Computed values

Q: What does rev-vdW-DF2 give for the (10-10) facet of Sc2InN3 in P-3m1 (film 5.6 angstroms in thickness)?
A: The electron affinity (EA) is 3.8 eV.

Q: What does DFT-r2SCAN give for a sheet of Janus PtSSe in P3m1 (3 layers) (remark: doubtful)?
A: The electron affinity (EA) is 5.8 eV.

Q: What does LAK give for a free-standing 2D crystal of SnScSbTe4 (remark: doubtful)?
A: The electron affinity (EA) is 3.6 eV.

Experiment gives SnO2 (P42/mnm) an electron affinity of 4.8 eV.
Task: estimate the DFT-PBEsol result for the (100) facet of rutile SnO2 in P4_2/mnm (film 9.5 angstroms in thickness).
Answer: electron affinity (EA) 6.5 eV

Q: What does SCAN give for the (11-20) facet of GaAl2Sb3 in P3m1 (film 6.5 angstroms in thickness)?
A: The electron affinity (EA) is 4.8 eV.

Q: What does RPBE give for the (010) facet of InAlPAs in Cc (film 12.2 angstroms in thickness)?
A: The electron affinity (EA) is 3.9 eV.

Q: What does PBE0@PBE give for the (100) facet of GeSiO4 in P-42_1m (film 8.5 angstroms in thickness)?
A: The electron affinity (EA) is 4.4 eV.

In the lab, HfO2 (phase not stated) shows an electron affinity of 2.7 eV.
Q: What does DFT-PBE give for the (100) facet of tetragonal HfO2 (film 9.0 angstroms in thickness)?
A: The electron affinity (EA) is 2.0 eV.

Q: What does DFT (LDA) give for the (110) facet of HfTiSe4 in I4_1/amd (film 6.2 angstroms in thickness)?
A: The electron affinity (EA) is 5.3 eV.

When GaSe (phase not stated) is measured, the electron affinity is 3.35 eV.
Q: What does MS2 give for a free-standing 2D crystal of beta-GaSe (4 ML)?
A: The electron affinity (EA) is 3.8 eV.

Q: What does DFT-PBE give for a free-standing 2D crystal of WMo2Re2S10 in Cm (2 ML) (remark: doubtful)?
A: The electron affinity (EA) is 4.5 eV.

Q: What does DFT-PBEsol give for the (11-20) facet of AlGa2As3 in P3m1 (film 10.0 angstroms in thickness)?
A: The electron affinity (EA) is 4.4 eV.

Q: What does DFT-HSE06 give for the (11-20) facet of Al2NP in P3m1 (film 8.7 angstroms in thickness)?
A: The electron affinity (EA) is 3.6 eV.

Task: estimate the HSE06@PBE result for the (110) facet of chalcopyrite GaAlP2 (film 3.9 angstroms in thickness).
Answer: electron affinity (EA) 3.5 eV

Task: estimate the optB88-vdW result for the (100) surface of SnCd2F6 in I4/mmm (7.9 Å film).
Answer: electron affinity (EA) 4.6 eV

Task: estimate the DFT-PBEsol result for the (100) facet of SnGeO4 in Cmmm (film 9.7 angstroms in thickness).
Answer: electron affinity (EA) 7.1 eV

Q: What does PBE+D3(BJ) give for the (11-20) surface of CaAl2PbSi in P3m1 (6.5 Å film)?
A: The electron affinity (EA) is 3.9 eV.

Q: What does DFT-PBE give for the (11-20) facet of In3PAsSb in P3m1 (film 6.5 angstroms in thickness)?
A: The electron affinity (EA) is 4.4 eV.

Q: What does DFT-PBE give for the (100) facet of Ga3Al2AsSb4 in Imm2 (film 8.6 angstroms in thickness)?
A: The electron affinity (EA) is 4.1 eV.

Task: estimate the r2SCAN+rVV10 result for the (11-20) surface of CdBeSeTe in P3m1 (12.5 Å film).
Answer: electron affinity (EA) 3.7 eV

Q: What does rev-vdW-DF2 give for a free-standing 2D crystal of WMoSe2Te2 in Cm (2 ML)?
A: The electron affinity (EA) is 4.1 eV.

In experiments on BeO (P63mc), the electron affinity is 1.5 eV.
Task: estimate the DFT-PBE result for the (11-20) facet of bromellite (BeO) (film 10.8 angstroms in thickness).
Answer: electron affinity (EA) 1.3 eV

Q: What does WC give for the (11-20) facet of Al2AsSb in R3m (film 6.3 angstroms in thickness)?
A: The electron affinity (EA) is 4.9 eV.

Task: estimate the DFT-r2SCAN result for the (010) surface of Ga2Al2P3As in Cm (9.8 Å film).
Answer: electron affinity (EA) 4.4 eV

Q: What does DFT-HSE06 give for a free-standing 2D crystal of GeBi2Te4 (+1% in-plane biaxial strain) (remark: doubtful)?
A: The electron affinity (EA) is 4.9 eV.

Q: What does DFT-PBEsol give for the (001) facet of rock-salt LiBr (film 8.3 angstroms in thickness)?
A: The electron affinity (EA) is 1.7 eV.

Task: estimate the revPBE result for a free-standing 2D crystal of Hf2Zr3S10.
Answer: electron affinity (EA) 5.1 eV

Q: What does HSE06@PBE give for the (100) facet of AlPO4 in I-4 (film 7.6 angstroms in thickness)?
A: The electron affinity (EA) is 4.2 eV.

Task: estimate the BLYP result for the (010) facet of Au2O3 in Fdd2 (film 9.6 angstroms in thickness).
Answer: electron affinity (EA) 6.1 eV

Task: estimate the DFT-PBE result for the (11-20) facet of AgGaO2 in P3m1 (film 6.3 angstroms in thickness).
Answer: electron affinity (EA) 5.3 eV

Task: estimate the HSE06@PBE result for a sheet of GeS.
Answer: electron affinity (EA) 3.0 eV

Q: What does DFT (LDA) give for a (110) film of GaBi (about 9 Å thick)?
A: The electron affinity (EA) is 4.2 eV.